Calculated properties

Crystal & Symmetry & Method & Result \\
\hline
Rb7O2Cl3 & #139 & r²SCAN+rVV10 shifted to the HSE06 gap & long-wavelength index of refraction 1.60; high-frequency relative permittivity 2.56; real refractive index (589 nm) 1.65; Δn(λ → ∞) 0.031; refractive-index anisotropy at 589 nm 0.158; direct absorption onset at α = 1 μm⁻¹ 2.03 eV \\
Rb2H2P2O6·2H2O & #14 & r²SCAN shifted to the HSE06 gap & long-wavelength index of refraction 1.54; high-frequency relative permittivity 2.38; real refractive index (589 nm) 1.55; Δn(λ → ∞) 0.028; refractive-index anisotropy at 589 nm 0.030; constringence 65 \\
CaCeAg2Cl8 & P2/m & r²SCAN+rVV10 shifted to the HSE06 gap & long-wavelength index of refraction 2.16; high-frequency relative permittivity 4.68; real refractive index (589 nm) 2.78; Δn(λ → ∞) 0.211; refractive-index anisotropy at 589 nm 1.038; direct absorption onset at α = 1 μm⁻¹ 1.34 eV \\
Zn3MnSe4 & P-43m & r²SCAN shifted to the HSE06 gap & long-wavelength index of refraction 2.45; high-frequency relative permittivity 5.98; real refractive index (589 nm) 2.62; direct absorption onset at α = 1 μm⁻¹ 2.46 eV; theoretical absorption threshold measured from the band-gap energy 0.05 eV; direct absorption onset at α = 10 μm⁻¹ 3.45 eV \\
Pb3(SeO3)2I2 & #15 & r²SCAN shifted to the HSE06 gap with spin–orbit coupling & long-wavelength index of refraction 2.28; high-frequency relative permittivity 5.20; real refractive index (589 nm) 2.42; Δn(λ → ∞) 0.235; refractive-index anisotropy at 589 nm 0.320; constringence 11 \\
K3Sr2UO6 & #12 & r²SCAN+U shifted to the HSE06 gap & long-wavelength index of refraction 1.78; high-frequency relative permittivity 3.18; real refractive index (589 nm) 1.81; Δn(λ → ∞) 0.047; refractive-index anisotropy at 589 nm 0.051; constringence 39 \\
Tl2BiScTe4 & #10 & r²SCAN+rVV10 shifted to the HSE06 gap & long-wavelength index of refraction 3.75; high-frequency relative permittivity 14.1; real refractive index (589 nm) 5.18; Δn(λ → ∞) 0.129; refractive-index anisotropy at 589 nm 0.479; direct absorption onset at α = 1 μm⁻¹ 1.82 eV \\
Li2Ga2Te3Se & C2 & r²SCAN+rVV10 shifted to the HSE06 gap & long-wavelength index of refraction 2.55; high-frequency relative permittivity 6.52; real refractive index (589 nm) 2.80; Δn(λ → ∞) 0.034; refractive-index anisotropy at 589 nm 0.078; direct absorption onset at α = 1 μm⁻¹ 2.79 eV \\